Computed values

formula; symmetry; system; theory; DOS within ~0.4 eV of EF [states/eV per atom]
orthorhombic LaYOs₄; Pmma; m/n superlattice, m = 2, n = 2; LDA+SOC; 1.006
orthorhombic AgSb; Pmma; -; mBEEF; 0.367
monoclinic CrWB₈; P2/m; m/n superlattice, m = 1, n = 1; MN12-SX; 0.083
tetragonal Zr₂WAu; P4/mmm; -; TPSS; 0.817